First-principles data

Within PBEsol on HSE06 geometries, a molybdenum dopant on a zirconium site in m-ZrO2 (charge -1, spin 3/2, about C1 symmetry, nucleus: Mo with 6 O at 2.03 to 2.25 Å, part of the defect and with the most spin) is found to have a net spin on the atom (in its Voronoi cell) of 2.260 electrons.

indium interstitial in amorphous Zn2SiO4 (in charge state +1, EF = (E_VBM + E_CBM)/2, averaged over the most favourable site per cell) was studied in DD-PBE0 on r2SCAN geometries (remark: not checked against measurements; a learned potential made the glass), where its solution energy (against a free In atom) equals -2.59 eV.